With DFT (PBEsol), we obtain for Ba2Nd2Cd2H (space group I-4) a shear modulus G of 15 GPa and an E of 39 GPa. With HSE06+D3, we obtain for BSe (space group P63mc, No. 186) a calculated electronic band gap of 2.47 eV. With DFT (r2SCAN), we obtain for LiZr2O2N (space group P-3m1, No. 164) a volume of 11.2 Å3/atom. With DFT (r2SCAN), we obtain for monoclinic LaTaO4 a magnetization M of 0.00 μB per atom. With DFT (r2SCAN), we obtain for the (001) surface of Sr2MnTaO6 (space group I4/m) a ΔE_ads(H2O) with the XC functional of this run of -0.99 eV. Calculations on Na2Cu2MgSi2Se6 (space group C2, No. 5) with QSGW with the vertex yield a quasiparticle band gap from QSGW including vertex corrections of 3.23 eV and a minimum direct band gap from QSGW with vertex corrections of 3.28 eV. Calculations on Li3CuTa8O22 (space group R3, No. 146) with r2SCANh yield a ΔE_f of -2.89 eV atom⁻¹. With DD-RSH-CAM with spin-orbit coupling, we obtain for LiPtRhO4 (space group P2/m) a calculated electronic band gap of 3.75 eV. Calculations on NdYN2 (space group Pna21) with DFT (r2SCAN) (remark: 4f levels left out) yield a calculated electronic band gap of 1.42 eV. With HSEsol, we obtain for Ba12Zn11PdZr2S28 (space group Fmm2) a calculated energy gap including spin-orbit interaction of 1.59 eV and an energy above the lowest-energy combination of other phases of 25 meV/atom. With DFT (r2SCAN), we obtain for Ru15RhSi16 (space group Fm-3m, No. 225) a shear modulus G of 131 GPa and an E of 341 GPa. With r2SCAN+rVV10, we obtain for the H interstitial in ordered Mg0.5Zn0.5Te (space group I-42d, No. 122) a H binding energy (one added atom) of -1.84 eV, a relaxation volume Ω_rel of an interstitial hydrogen atom of 2.0 Å3 and a difference in total cell magnetic moment (with minus without one interstitial H atom) of 1 μB. Calculations on a (101)-oriented surface of Ba3SnS5 (space group I4/mcm, No. 140) with DFT (r2SCAN) yield a surface energy of 0.43 J/m2. Calculations on BaIr2Ge2 (space group I4/mmm, No. 139) with r2SCAN+rVV10 yield a volume of 20.9 Å3/atom. Calculations on a (001)-oriented surface of GaTiTe (space group P4/nmm, No. 129) with the study of adsorption in HSE06 (starting from r2SCAN's structures) yield an energy of chlorine adsorption with the Heyd–Scuseria–Ernzerhof (HSE06) functional of 0.09 eV. Calculations on Ag6BiO8(CO3) (space group Imm2) with r2SCAN+rVV10 yield a ΔE_f of -0.53 eV atom⁻¹. With r2SCANh, we obtain for Mg7Be8InS16 (space group P1) a calculated energy gap including spin-orbit interaction of 1.47 eV, a theoretical density of 2.46 g/cm3 and an energy above the lowest-energy combination of other phases of 100 meV/atom. With DFT (r2SCAN), we obtain for NdN (space group Fm-3m, No. 225) (no spin) a theoretical density of 7.66 g/cm3. Measurements on NdN (Fm-3m) find a density of 7.69 g/cm³. With DFT (PBEsol), we obtain for BaSc4Ti22Tc24 (space group P4/mmm) a theoretical density of 7.49 g/cm3 and a density of states at the Fermi level of 0.82 per eV per atom. Calculations on a (111)-oriented surface of MoGeSb (space group P4/nmm, No. 129) with DFT (PBEsol) yield a surface energy of 0.74 J/m2. Calculations on Ca10V6O25 (space group P-6, No. 174) with DFT (r2SCAN) yield a magnetization M of 0.00 μB per atom. Calculations on Ti3MoN4 (space group Pm-3m, No. 221) with DFT (r2SCAN) yield a shear modulus G of 167 GPa and an E of 425 GPa. Calculations on Tl2Ti2O5 (space group Pbam, No. 55) with DFT (r2SCAN) yield a ΔE_f of -2.38 eV atom⁻¹. With DFT (r2SCAN), we obtain for Cu3Be5Fe2O5 (space group P3m1) a theoretical density of 5.38 g/cm3, an energy above the lowest-energy combination of other phases of 182 meV/atom, an atomisation energy per atom of 5.42 eV atom⁻¹ and a density of states at the Fermi level of 0.21 per eV per atom.